Calculations on W3Se3S2Te (space group Cm, no. 8) (applied [100]–[010] shear of +6.75%) with rev-vdW-DF2 yield a hole mass (harmonic mean over directions) of 0.869 m_e, a median energy of the optical transitions of 3.825 eV, an energy relative to the unstrained cell of 22.43 meV/atom and a shear stress of 5.154 GPa.
Calculations on MnGeF4 (space group C2/c) with HSE06+BSE yield a binding energy of the lowest direct exciton of 1.106 eV, an energy of the lowest bright exciton of 3.598 eV and a refractive index at 589 nm with excitons of 1.761.
Calculations on MgHg6Te7 (magnesium mercury telluride) (space group R3m, no. 160) with B1WC yield a computed smallest direct gap of 0.281 eV.
Calculations on SrPdCu4 (space group P-6m2) with GAM yield an energy of formation of -0.03 eV per atom.
With r2SCAN, we obtain for the Ba-Pd-Ag-Ga compound Ba2PdAg3Ga4 (space group P-4m2, no. 115) a density of 7.109 g/cm³, a mean distance to the nearest neighbour of 2.820 Å, a lattice constant a of 4.597 Å, a lattice constant c of 10.87 Å and a mean distance from the Ag site to its first shell of neighbours of 2.688 Å.
With BEEF-vdW, we obtain for Ba2LaTaO6 (space group R-3) (-0.75% uniaxial strain along [1-100]) a volume of 16.6 Å³ per atom.
With PET-OMat-S (machine-learned potential), we obtain for ZnIn4P4Se (space group R3m, no. 160) (biaxially strained by +0.8% in the (0001) plane) an energy relative to the unstrained cell of 1.192 meV/atom and a mean in-plane stress, positive in tension of 0.937 GPa.
With WC, we obtain for the Mn-Fe-Pt-Pd compound Mn2FePtPd2 (space group P4mm, no. 99) (remark: not the ground state) a density of states within about 0.2 eV of the Fermi level of 0.621 states/eV per atom, a spin polarisation near the Fermi level of -52.67 % and a largest spin moment on one atom of 3.768 μB.